Simulation summary

α-cristobalite SiO2(101) with 4.9 single silanols per nm², loss peak (mostly the O-H stretch of hydrogen-bonded OH bonded to Si) in the infrared difference spectrum (after less before, reacting groups only, field normal to the surface, 20 cm-1 line width) of the step B-O-H* + Hf(NMe2)4 → B-O-Hf(NMe2)3* + HNMe2 (earlier: BCl3 binds at O-H and loses Cl as HCl, then H2O replaces the grafted group's Cl with OH, releasing HCl (twice)), 1.6 nm² cell | r²SCAN+rVV10 (remark: such values missed their lab check in r2SCAN+rVV10; the product may have lower forms) | harmonic wavenumber: 3600 cm-1